Calculated properties

Within MACE-MPA-0 (machine-learned potential), VRu3 (space group Pmm2) is found to have an incompressibility of 290 GPa.

Within PET-MAD-S 1.6+D3(BJ) (machine-learned potential), KMg4Bi3 (space group P4/mmm) is found to have an incompressibility of 23 GPa.

Within rVV10, NbSnPtS6 (space group P3m1) is found to have an incompressibility of 45 GPa.

tetragonal hafnium(IV) oxide (pressurized to 2.5 GPa) was studied in PET-OMAD-S (machine-learned potential), where its incompressibility equals 196 GPa. Experimentally, HfO2 (PbCl2 type, Pnma) at ambient pressure has a bulk modulus of 340 GPa.

Hf2Nb2N3 (space group I4/mmm) was studied in MACE-MPA-0 (machine-learned potential), where its incompressibility equals 257 GPa.

Sr3CaO8 (space group P2) was studied in GGA-PBEsol, where its incompressibility equals 76 GPa.

Within GGA-PBEsol, Hg3Zn2STe4 (space group Cm) is found to have an incompressibility of 47 GPa.

Within GGA-PBEsol, Sr2Pt2Sn (space group Immm) is found to have an incompressibility of 77 GPa.